Computed values

Task: estimate the r2SCAN+rVV10 result for a shorted metal-ferroelectric-metal structure of Pca2_1 Hf$_{0.5}$Zr$_{0.5}$O$_2$(001) with O-terminated RuO$_2$(100) as top and bottom electrodes (8 cation planes thick, ordered alloy, rutile RuO2 strained to fit the film, abrupt single-domain model, polarization counted from cubic fluorite, with 1/2 O added for each outermost cation at its top interface, polarized away from the top interface) (remark: not checked against measurements; the film became distorted at an interface; the reference film became distorted at an interface; includes any change in the interface's reconstruction).
Answer: excess-oxygen formation energy at the initially stoichiometric interface (uncorrected, chemical potential set by O$_2$ at 0 K) 0.57 eV per O added

Task: estimate the PBEsol on r2SCAN+rVV10 geometries result for a shorted Hf$_{0.5}$Zr$_{0.5}$O$_2$-based FeCAP (Pca21 phase, (111) orientation) with Ir(111) electrodes (6 cation planes thick, ordered alloy, fcc Ir strained to fit the film, abrupt single-domain model, polarization counted from cubic fluorite, with 1 O added for each outermost cation at its top interface, polarized toward the top interface) (remark: not checked against measurements; includes any change in the interface's reconstruction).
Answer: excess-oxygen formation energy at the initially stoichiometric interface (uncorrected, chemical potential set by O$_2$ at 0 K) -1.75 eV per O added